DFT results

[GGA-PBEsol] chalcopyrite CdSiAs₂, Cd-site Ag (Ag_Cd), 1-in-8 replacement: substitution energy = 0.95 eV
[SevenNet-0 (machine-learned potential)] MgSnN2 in P-6m2, (11-20) surface, 5.6 Å film: surface energy = 1.18 J/m2
[r2SCAN+D3(BJ)] Al₃PAs₂ in P3m1, no. 156, (112̄0) surface, 9.9 Å thick film (remark: doubtful: it includes the strain energy of another functional's geometry): surface energy = 1.04 J/m2
[GGA-PBE] RuGe₂, film with its surfaces parallel to the (111) planes, slab thickness of about 14 Å: calculated band gap = 0.00 eV
[r²SCAN] PtAuSn₈ in C222, no. 21, (100) surface, 9.7 Å thick film: calculated band gap = 0.00 eV
[PBE+D3(BJ)] AgGaOS in Pmm2, no. 25, S-site Cl (Cl_S), 12.5% Cl doping: lattice constant a = 3.301 Å, lattice constant b = 3.629 Å, lattice constant c = 5.843 Å, mean distance from the doped site to its 4 nearest neighbours = 2.672 Å, change in volume per atom = 1.429 %
[GGA-PBEsol] ScTaGe₂Te₂ in P4mm, no. 99, Ge-site Bi (Bi_Ge), 1-in-8 replacement: density of states within about 0.4 eV of the Fermi level = 0.334 states/eV per atom
[WC] LaPt₅ in P6/mmm, no. 191: density of states within about 0.4 eV of the Fermi level = 0.689 states/eV per atom
[rSCAN] SnSi₂Ge₃ in P3m1, no. 156, neutral Li interstitial (Liᵢ), 24-site supercell (remark: doubtful): density of states within about 0.4 eV of the Fermi level = 0.150 states/eV per atom
[AM05] HfZr₄C₂N₃ in Cm, no. 8, neutral missing Zr atom (V_Zr) (site 2 of 4), 30-atom supercell, elemental reference states (remark: doubtful: it includes the strain energy of another functional's geometry): formation energy = 4.37 eV
[GGA-PBE] Rb₂PtC₂ in P3̄m1, no. 164: calculated widest gap near the Fermi level = 1.089 eV, calculated gap between filled and empty levels = 1.089 eV
[LDA] ZrSnS₂Se₂ in P2/m, no. 10, Se-site Bi (Bi_Se), 1-in-8 replacement (remark: doubtful: it includes the strain energy of another functional's geometry): substitution energy = 1.12 eV